Task: estimate the v2-sregTM result for AgSn4 (Ccce, orthorhombic) (remark: doubtful).
Answer: density of electronic states g(E) within roughly 0.2 eV on either side of the Fermi level 0.469 states/eV per atom

Q: What does AM05 give for RuGe (Pnma, orthorhombic)?
A: The density of electronic states g(E) within roughly 0.2 eV on either side of the Fermi level is 0.843 states/eV per atom.

Q: What does HSE06 hybrid DFT give for InBi (P4/nmm, tetragonal) (+0.8% biaxial strain in the (110) plane) (remark: doubtful: the k-mesh, or the interpolation on it, may be too coarse)?
A: The density of electronic states g(E) within roughly 0.2 eV on either side of the Fermi level is 0.115 states/eV per atom.

Q: What does optB88-vdW give for HfSi (Cmmm, orthorhombic)?
A: The density of electronic states g(E) within roughly 0.2 eV on either side of the Fermi level is 0.458 states/eV per atom and the average Fermi velocity is 5.014 10⁵ m/s.

Q: What does DFT (PBEsol) give for V2Mn4GeSi (P4/mmm)?
A: The density of electronic states g(E) within roughly 0.2 eV on either side of the Fermi level is 0.857 states/eV per atom, the Hill-averaged shear modulus GH is 121.0 GPa, the Young's modulus (Voigt–Reuss–Hill average) is 313.1 GPa, the elastic stiffness coefficient c11 is 410.4 GPa, the elastic stiffness coefficient c12 is 157.5 GPa and the elastic stiffness coefficient c13 is 176.1 GPa.

Q: What does HISS give for Ti4CdSiC2 (P-6m2, hexagonal)?
A: The density of electronic states g(E) within roughly 0.2 eV on either side of the Fermi level is 0.290 states/eV per atom.

Q: What does GAM give for ordered Hf0.5Zr0.5Fe2 (F-43m, cubic) (+2% uniaxial strain along [001])?
A: The density of electronic states g(E) within roughly 0.2 eV on either side of the Fermi level is 0.554 states/eV per atom, the spin polarization near EF is -0.46 % and the maximum atom-resolved spin moment is 2.223 μB.

Task: estimate the AM05 result for V2Pd3Pt3 (Pmmm, orthorhombic) (on the lattice of Nb2Pd3Pt3).
Answer: density of electronic states g(E) within roughly 0.2 eV on either side of the Fermi level 0.952 states/eV per atom, spin polarization near EF 32.68 % and maximum atom-resolved spin moment 0.675 μB